* CrMoAs2 (Pmc21), (110) surface, 11.6 Å film: r2SCAN (remark: doubtful) computed bandgap energy 0.00 eV
* ordered Ag₂Sn₀.₅Si₀.₅STe₂ (Cm, no. 8): PET-OMAD-S (machine-learned potential) bulk modulus B 44 GPa
* ReAl₁₂ (Im3̄, no. 204), indium substituting for aluminum (InAl), In doping level: 8.33%: r2SCAN DOS within ~0.4 eV of EF 0.237 states/eV per atom
* HfZr₂Co₃ (P3̄m1, no. 164), (101̄0) facet, 3.8 Å thick film: r2SCAN (remark: doubtful) γ_surf 2.30 J m⁻²
* CaRhPtGa₂ (P4/nmm, no. 129), (100) facet, 8.5 Å thick film: r2SCAN mean nearest-neighbour (NN) spacing 2.569 Å, z_max − z_min of the slab's atomic positions 6.649 Å, minimum nearest-neighbour distance 2.406 Å
* TiRhPdCu (Pmmm, no. 47), tantalum substituting for titanium (TaTi), 1 out of 8: PBEsol energy of substitution 1.00 eV
* Nb₁₀Ga₆C (P3̄1m, no. 162), tin substituting for gallium (SnGa), 1 out of 12: HSE06 DOS within ~0.4 eV of EF 0.396 states/eV per atom
* MgIn₂GeN₄ (I4̄2m, no. 121), aluminum substituting for magnesium (AlMg), 1 out of 5: r2SCAN+rVV10 (remark: doubtful) energy of substitution 0.07 eV
* Ag₄Te₁₁SI₄ (P1, no. 1), pair in the close arrangement: PET-OMat-S (machine-learned potential) defect pairing energy (negative when pairing is favourable) -0.072 eV
* BaPdTe (P6̄m2, no. 187), neutral missing tellurium atom (VTe) (site 2 of 2), supercell size: 36 atoms: PBEsol DOS within ~0.4 eV of EF 0.206 states/eV per atom
* MgCdZn4Te6 (Pmm2), neutral Te interstitial, 24-atom cell, from the pure elements: WC (remark: doubtful: it includes the strain energy of another functional's geometry) E_form 1.85 eV
* ordered CdTe₀.₃₇₅Se₀.₅S₀.₁₂₅ (Cm, no. 8): Stillinger-Weber (force field) G_VRH 26.65 GPa, E_Hill 67.80 GPa, maximum zone-centre vibrational frequency of the computational cell 331.3 cm^-1, Cd₂SeS–Cd₂TeSe mixing energy (Pmc21 endmembers as reference) 12.18 meV per atom, Poisson's ratio (Voigt–Reuss–Hill average) 0.272, longitudinal sound velocity vl (polycrystalline) 3.857 km/s
* Sr5Au2Ga (Fmmm): r2SCAN DOS within ~0.4 eV of EF 0.733 states/eV per atom
* LaAgOSe (P4/nmm, no. 129), (100) facet, 8.2 Å thick film: HISS computed bandgap energy 2.11 eV
* ordered TaW₀.₅Mo₀.₅Se₄ (P3m1, no. 156), antimony substituting for tantalum (SbTa) (site 2 of 2), 1 out of 6: rVV10 unit-cell edge length a 3.464 Å, lattice constant c 26.12 Å, mean distance between the dopant and its 6 nearest neighbours 2.825 Å, ΔV_atom/V_atom 2.104 %
* La₂Ni₃GaGe₄ (P4̄m2, no. 115): r2SCAN+rVV10 DOS within ~0.4 eV of EF 0.406 states/eV per atom
* RuFeRhGa (F4̄3m, no. 216): r2SCAN mean atomic volume 13.3 Å3/atom
* Sc₃FeSi₃ (C2/m, no. 12), titanium substituting for scandium (TiSc) (10-fold site), 1 out of 18: PBEsol energy of substitution 0.31 eV
* K2PtC6N6 (P-31m), Ga substituting for C, 1 in 18: vdW-DF2 net μ_spin per cell 1 μB, highest spin magnetic moment among all atomic sites 0.564 μB
* Rb2ScInCl6 (R-3), neutral Cl interstitial, 30-atom cell: HSE06 computed maximum gap around the Fermi energy 1.851 eV, computed highest occupied to lowest unoccupied eigenvalue gap 1.260 eV, net μ_spin per cell 1 μB, highest spin magnetic moment among all atomic sites 0.291 μB
* Mg₃Y₃PtSi₂ (P6̄2m, no. 189), (101̄0) facet, 18.6 Å thick film: LDA (remark: doubtful: it includes the strain energy of another functional's geometry) γ_surf 1.54 J m⁻²
* Ba₂In₂O₅ (barium indium oxide) (Pmm2, no. 25), cadmium substituting for indium (CdIn) (6-fold site), Cd doping level: 25%: r2SCAN+D3(BJ) (remark: doubtful) net μ_spin per cell 0.375 μB, highest spin magnetic moment among all atomic sites 0.083 μB
* ordered Hf₀.₇₅Zr₀.₂₅CoZn (Cm, no. 8): PBEsol E_f -0.40 eV atom⁻¹
* TiNbMnRu (F-43m), (110) surface, 4.3 Å film: r2SCAN+rVV10 (remark: doubtful) E_vac − EF 4.40 eV
* CaMnCl6, neutral Cl vacancy in a sheet, 32-atom cell: HSE06 CBM depth below vacuum 6.18 eV
* Fe₂CoNi₃ (P3̄m1, no. 164), (101̄0) facet, 4.3 Å thick film: HSE06 (remark: doubtful: it includes the strain energy of another functional's geometry) γ_surf 1.78 J m⁻²
* InAl₂P₂As, slab cut parallel to the (100) plane, film thickness ~8 Å, plane indexed on the ordered lattice, N replacing the outermost As atoms: sX-LDA VBM depth below vacuum 5.62 eV
* ordered Sr₀.₅Ca₀.₅Mg₄Ge₃ (I4/mmm, no. 139): optB86b-vdW DOS within ~0.4 eV of EF 0.202 states/eV per atom
* red lead (Pb₃O₄), antimony substituting for lead (SbPb) (6-fold site), 1 out of 12: r2SCAN unit-cell edge length a 8.887 Å, lattice constant c 6.651 Å, mean distance between the dopant and its 6 nearest neighbours 2.009 Å, ΔV_atom/V_atom -0.039 %
* Mg₅MnS₆ (C2/m, no. 12): PBEsol+DMFT largest paramagnetic-state d-shell local moment at long times 4.794 μB, instantaneous d-shell moment (maximum over sites) 4.815 μB
* CaScSe₂ (P4/nmm, no. 129), (100) facet, 6.0 Å thick film: vdW-DF3-opt2 E_vac − EF 3.34 eV
* MnFe2 (Fmmm), (001) surface, 6.0 Å film: PBEsol mean nearest-neighbour (NN) spacing 2.371 Å, z_max − z_min of the slab's atomic positions 3.857 Å, minimum nearest-neighbour distance 2.371 Å